First-principles data

At the r2SCAN level, a Ga atom (bonded to 5 O; 3.55 Å from the defect) at an O vacancy holding two H (charge +2; as one H on metal and a hydroxyl; the missing O was bonded to 1 In, 1 Ga and 2 Zn; nearest metals Ga at 1.8 Å, In at 2.1 Å, Zn at 2.4 Å, Zn at 2.5 Å and In at 3.5 Å) in amorphous InGaZnO4 (cooled at 270 K/ps) (remark: such values missed their lab check; a learned potential made the glass) shows a ⁷¹Ga quadrupolar coupling constant C_Q of 10.6 MHz and a quadrupolar asymmetry parameter η_Q of 0.42.